[r²SCAN] an extra In atom in amorphous SiBCN with 8% H, mean over cells' lowest sites (remark: not checked against measurements; the glass is a bond-switching model; the guest binds to a flaw of the glass in some cells; a charge between them is left out, as it didn't stay on the guest): (3+/+) charge transition level above the VBM = 0.25 eV
[G0W0@r2SCAN + r2SCAN relaxation energies] 4H-SiC, substitutional Gd on the C site (Gd_C), lattice site of multiplicity 2 and Wyckoff letter a, bonded to 4 Si, bond lengths averaging 1.89 Å (remark: the host's gap may be too narrow; not converged with the cell's size; not checked against measurements; 4f levels left out): (2+/+) charge transition level above the VBM = 2.05 eV
[DD-r2SCAN] theta-Al2O3 (space group C2/m), interstitial H next to interstitial H, in its lowest form at each charge (remark: the pair may not be bound; not checked against measurements): (0/2−) charge transition level above the VBM = 6.30 eV, pressure coefficient of the (0/-2) transition level relative to the valence band maximum = 14 meV/GPa, linear pressure coefficient of E_CBM − ε(0/-2) = 31 meV/GPa
[HSE06 on r2SCAN geometries] an extra Ru atom in hydrogenated amorphous silicon carbonitride (SiCN:H) with 21% H, mean over cells' lowest sites (remark: not checked against measurements; the glass is a bond-switching model; the guest binds to a flaw of the glass in some cells; an electronic state is unsure; charge or spin leaves the guest in some cells; inside a band): (4+/3+) charge transition level above the VBM = -0.91 eV
[r2SCAN+rVV10] nitrogen atom replacing tellurium in a free-standing 2H-MoTe2 monolayer (remark: such values missed their lab check): (+/0) charge transition level above the VBM = -0.12 eV, (+/0) charge transition level below the CBM = 1.29 eV, vacuum-referenced (+1/0) charge transition level = -5.20 eV, (0/−) charge transition level above the VBM = 0.60 eV, (0/−) charge transition level below the CBM = 0.57 eV, vacuum-referenced (0/-1) charge transition level = -4.48 eV
[r2SCAN+rVV10 + spin-orbit coupling] Ti vacancy (V_Ti) in an unsupported TiS3 monolayer (remark: the same atoms are lower as another defect; such values missed their lab check): (0/−) charge transition level above the VBM = 0.57 eV, (0/−) charge transition level below the CBM = -0.05 eV, vacuum-referenced (0/-1) charge transition level = -5.02 eV
[r2SCAN with HSE06 band edges] normal spinel MgAl2O4, H in an interstitial position (H_i) (remark: a lower state may be missing; the host's gap may be too narrow): (+/−) charge transition level above the VBM = 5.07 eV, (+/−) charge transition level below the CBM = 2.11 eV
[r2SCAN+rVV10 on r2SCAN geometries] interstitial Ga in organosilicate glass (SiCOH), CH3/Si = 1/3, ensemble mean over amorphous models, lowest-energy site in each (remark: not checked against measurements; the glass is a bond-switching model): (+/0) charge transition level above the VBM = 4.38 eV
[r2SCAN+rVV10 on r2SCAN geometries] additional calcium atom in an a-C:H matrix with 36 atomic percent hydrogen, ensemble mean over amorphous models, lowest-energy site in each (remark: not checked against measurements; the glass is a bond-switching model; charge or spin leaves the guest in some cells; an electronic state is unsure): (+/0) charge transition level above the VBM = 1.46 eV
[PBEsol on r2SCAN geometries] additional lithium atom in an a-C:H matrix with 36 atomic percent hydrogen, ensemble mean over amorphous models, lowest-energy site in each (remark: not checked against measurements; the glass is a bond-switching model; charge or spin leaves the guest in some cells): (+/0) charge transition level above the VBM = 1.09 eV
[dielectric-dependent range-separated hybrid r2SCAN] single hafnium atom adsorbed on a suspended InSe monolayer (remark: the same atoms are lower as another defect; such values missed their lab check): (+/0) charge transition level above the VBM = 1.21 eV, (+/0) charge transition level below the CBM = 1.97 eV, vacuum-referenced (+1/0) charge transition level = -5.73 eV
[HSE06] alpha-quartz SiO2, Si vacancy (V_Si), total spin moment of 1 μB in the -3 charge state and 0 μB in the -4 charge state, with a metastable structure in the -4 charge state (remark: an unsure charge correction): (3−/4−) charge transition level above the VBM = 5.61 eV, (3−/4−) charge transition level below the CBM = 2.21 eV
[HSE06 (relaxed in HSE06)] interstitial O in a non-crystalline In-Ga-Zn mixed oxide (In:Ga:Zn = 2:1:3 by moles of metal), at a site where it rests at charge 0 as a peroxide ion, with O bonded to In at 2.16 Å, In at 2.25 Å, In at 2.29 Å, and O bonded to Zn at 2.07 Å, Zn at 2.10 Å (remark: a learned potential made the glass; not checked against measurements, and a related check on crystals missed; one site in one model; includes a lasting rearrangement of the glass): (0/2−) charge transition level above the VBM = 1.48 eV
[HSE06] 2H-MoS2 (space group P63/mmc), Cl on S's site (remark: a charge may not be stable; this method missed its lab check): (0/−) charge transition level above the VBM = 1.44 eV, (0/−) charge transition level below the CBM = 0.01 eV
[HSE06] C_S in free-standing puckered monolayer SnS (remark: an unsure charge correction; a charge is only barely stable; such values missed their lab check): (−/2−) charge transition level above the VBM = 1.54 eV, (−/2−) charge transition level below the CBM = 0.69 eV, vacuum-referenced (-1/-2) charge transition level = -3.67 eV
[r2SCAN+rVV10 with HSE06 band edges] rhombohedral Sb2Te3, substitutional Ta on the Sb site (Ta_Sb) (remark: an unsure finite-size correction; spin-orbit coupling matters here, and is left out; less sure for a partly filled d or f shell; a charge may not be stable; this method missed its lab check): (2+/+) charge transition level above the VBM = 0.30 eV, (2+/+) charge transition level below the CBM = 0.13 eV, (+/0) charge transition level above the VBM = 0.43 eV, (+/0) charge transition level below the CBM = 0.01 eV
[r²SCAN] excess Mo atom in non-crystalline Ta2O5, ensemble mean over amorphous models, lowest-energy site in each (remark: not checked against measurements; a learned potential made the glass): (6+/5+) charge transition level above the VBM = 1.63 eV, (5+/4+) charge transition level above the VBM = 2.14 eV, (4+/3+) charge transition level above the VBM = 2.66 eV, (3+/2+) charge transition level above the VBM = 2.71 eV, (2+/+) charge transition level above the VBM = 3.00 eV, (+/0) charge transition level above the VBM = 3.39 eV
[r2SCAN with HSE06 band edges] monoclinic ZrO2, substitutional Cu on the Zr site (Cu_Zr) (remark: less sure for a partly filled d or f shell; the host's gap may be too narrow; this method missed its lab check): (2+/+) charge transition level above the VBM = 0.73 eV, (2+/+) charge transition level below the CBM = 4.48 eV, (+/−) charge transition level above the VBM = 0.96 eV, (+/−) charge transition level below the CBM = 4.25 eV, (−/2−) charge transition level above the VBM = 1.90 eV, (−/2−) charge transition level below the CBM = 3.31 eV
[rev-vdW-DF2] an adatom of W on free-standing monolayer WSe2 (2H) under 2% biaxial tension (remark: the same atoms are lower as another defect; such values missed their lab check): (+/0) charge transition level above the VBM = 0.16 eV, (+/0) charge transition level below the CBM = 1.20 eV, vacuum-referenced (+1/0) charge transition level = -5.24 eV, (0/−) charge transition level above the VBM = 1.27 eV, (0/−) charge transition level below the CBM = 0.10 eV, vacuum-referenced (0/-1) charge transition level = -4.14 eV
[DD-RSH-CAM] cubic Dy2O3 (space group No. 206), substitutional S on the O site (S_O) (remark: the host's gap may be too wide; 4f levels left out): (2+/0) charge transition level above the VBM = 2.65 eV, (2+/0) charge transition level below the CBM = 4.09 eV, (0/−) charge transition level above the VBM = 6.11 eV, (0/−) charge transition level below the CBM = 0.62 eV
[HSE06] in-plane V_S–V_S divacancy in free-standing monolayer 1T-ZrS2 (remark: a shallow level, mostly set by the cell's size; depends on the cell's size; such values missed their lab check): (+/0) charge transition level above the VBM = 1.80 eV, (+/0) charge transition level below the CBM = 0.25 eV, vacuum-referenced (+1/0) charge transition level = -5.31 eV
[r²SCAN] wurtzite ZnO, substitutional C on the O site (C_O), lowest-energy configuration for each charge state (remark: one charge would lose its carrier to a band; not checked against measurements): (0/−) charge transition level above the VBM = 1.34 eV, pressure coefficient of the (0/-1) transition level relative to the valence band maximum = -2 meV/GPa, linear pressure coefficient of E_CBM − ε(0/-1) = 13 meV/GPa
[HISS] baddeleyite-type HfO2, Rh in an interstitial position (Rh_i), total magnetic moment 1 μB for q = +2 and 0 μB for q = +1 (remark: this method missed its lab check): (2+/+) charge transition level above the VBM = 2.85 eV, (2+/+) charge transition level below the CBM = 3.73 eV
[r²SCAN] B1 MgO, substitutional Os on the Mg site (Os_Mg), lowest-energy configuration for each charge state (remark: not checked against measurements): (2+/+) charge transition level above the VBM = 1.82 eV, pressure coefficient of the (+2/+1) transition level relative to the valence band maximum = -18 meV/GPa, linear pressure coefficient of E_CBM − ε(+2/+1) = 79 meV/GPa